Simulation summary

V₂Fe₃S₄ [No. 8]; MACE-MPA-0 (machine-learned potential); transverse wave speed c_T in a polycrystalline solid 2.492 km/s; Debye temperature derived from elastic moduli 342.4 K